DFT results

vdW-DF-C09 predicts that InGaTe₂ [I222] (-3% biaxial strain in the (001) plane) has an energy relative to the unstrained cell of 10.76 meV/atom and a mean in-plane stress, positive in tension of -2.045 GPa.

r2SCAN+D3(BJ) gives WMo₃S₆Se₂ [Pm] a formation energy of -0.96 eV/atom.